Computed values

Task: estimate the r2SCAN+rVV10 with HSE06 band edges result for the BiAlO3(11-20)/MgF2(100) interface.
Answer: VBO (BiAlO3 − MgF2) 3.38 eV

Q: What does r2SCAN+rVV10 with HSE06 band edges give for the HgCdTe2(100) [zincblende (110)]/AgCd2GaS4(100) interface?
A: The VBO (HgCdTe2 − AgCd2GaS4) is 1.08 eV and the CBO (HgCdTe2 − AgCd2GaS4) is -0.71 eV.

Q: What does r2SCAN+rVV10 with HSE06 band edges give for the AgYTe2(100)/TiO2(100) (P42/mnm) interface?
A: The VBO (AgYTe2 − TiO2) is 2.87 eV and the CBO (AgYTe2 − TiO2) is 0.94 eV.

Task: estimate the r2SCAN+rVV10 with HSE06 band edges result for F-43m GaP(110) on R-3 Y6WO12(01-12).
Answer: VBO (GaP − Y6WO12) 1.84 eV and CBO (GaP − Y6WO12) -0.37 eV

Task: estimate the r2SCAN+rVV10 with HSE06 band edges result for the MoSe2(0001)/Mg4Nb2O9(0001) interface.
Answer: VBO (MoSe2 − Mg4Nb2O9) 0.86 eV and CBO (MoSe2 − Mg4Nb2O9) -2.98 eV

Task: estimate the r2SCAN+rVV10 with HSE06 band edges result for the CaCN2(01-12)/cubic GeTe(110) interface.
Answer: VBO (CaCN2 − GeTe) -1.89 eV and CBO (CaCN2 − GeTe) 2.68 eV

Task: estimate the r2SCAN+rVV10 with HSE06 band edges result for the CuGaTe2(110)/AlSb(110) interface.
Answer: VBO (CuGaTe2 − AlSb) 0.08 eV

Task: estimate the HSE06 result for the AgInSe2(110)/InAs(110) interface (remark: not checked against measurements).
Answer: VBO (AgInSe2 − InAs) -0.48 eV and CBO (AgInSe2 − InAs) 0.12 eV

Q: What does r2SCAN+rVV10 with HSE06 band edges give for the Mg2Si(111)/Zn3P2(101) interface?
A: The VBO (Mg2Si − Zn3P2) is -0.21 eV and the CBO (Mg2Si − Zn3P2) is -0.85 eV.

Task: estimate the r2SCAN+rVV10 with HSE06 band edges result for the BaMoO4(001)/KI(100) interface.
Answer: VBO (BaMoO4 − KI) -1.81 eV and CBO (BaMoO4 − KI) -0.99 eV

Task: estimate the r2SCAN+rVV10 with HSE06 band edges result for the MgGeP2(110)/SrMg2Sb2(0001) interface.
Answer: VBO (MgGeP2 − SrMg2Sb2) -0.84 eV and CBO (MgGeP2 − SrMg2Sb2) -0.05 eV

Task: estimate the r2SCAN+rVV10 result for the CdGeAs2(110)/CdSnP2(110) interface (remark: not checked against measurements).
Answer: VBO (CdGeAs2 − CdSnP2) 0.32 eV and CBO (CdGeAs2 − CdSnP2) -0.39 eV